Simulation summary

SiGe (F-43m) with Zn replacing 3.12% of the Si atoms (7.3×10²⁰ cm⁻³), ordered alloy, neutral dopants in a periodic supercell, undoped r2SCAN lattice parameters, without SOC | LAK on r2SCAN geometries (remark: not checked against measurements; the band is ill-defined at some k-points) | fraction of spectral weight remaining in the unfolded band at the Fermi surface (FS) 59 % | relative Zn weight in the band's Fermi-surface states 10 % | projected weight of the undoped band on the atom to be replaced, at the Fermi surface 1.3 %
BAs (F-43m) with Mg on 6.25% of the B sites (2.3×10²¹ cm⁻³), periodic array of neutral dopants, at the undoped r2SCAN lattice, no spin-orbit coupling | TASK on r2SCAN geometries (remark: not checked against measurements) | fraction of spectral weight remaining in the unfolded band at the Fermi surface (FS) 58 % | relative Mg weight in the band's Fermi-surface states 3.0 % | projected weight of the undoped band on the atom to be replaced, at the Fermi surface 2.6 %
γ-InSe (R3m) with 3.12 % of the Se atoms substituted by As, i.e. 5.3×10²⁰ As per cm³, bulk layered, fixed cell of the undoped crystal (r2SCAN+rVV10), periodic neutral dopants, lower-half site (along z) with 3 In nearest neighbors, 3m site, SOC excluded | LAK on r2SCAN+rVV10 geometries (remark: not checked against measurements; another form is close in energy, and other methods may prefer it) | fraction of spectral weight remaining in the unfolded band at the Fermi surface (FS) 67 % | relative As weight in the band's Fermi-surface states 15 % | projected weight of the undoped band on the atom to be replaced, at the Fermi surface 2.2 %
Se-doped 3C-SiC (F-43m) with 3.12% of the Si sites substituted (1.5×10²¹ cm⁻³), periodic impurity array (q = 0), undoped r2SCAN latt. params., site sym. -43m, w/o SOC | HSE06 on r2SCAN geometries (remark: not checked against measurements; another form is close in energy, and other methods may prefer it) | fraction of spectral weight remaining in the unfolded band at the Fermi surface (FS) 69 % | relative Se weight in the band's Fermi-surface states 15 % | projected weight of the undoped band on the atom to be replaced, at the Fermi surface 2.2 %
AlAs (F-43m) with Cd replacing 3.12% of the Al atoms (6.8×10²⁰ cm⁻³), neutral dopants arranged periodically, fixed undoped r2SCAN cell, without spin-orbit interaction | HSE06 on r2SCAN geometries (remark: not checked against measurements) | fraction of spectral weight remaining in the unfolded band at the Fermi surface (FS) 69 % | relative Cd weight in the band's Fermi-surface states 6.1 % | projected weight of the undoped band on the atom to be replaced, at the Fermi surface 0.5 %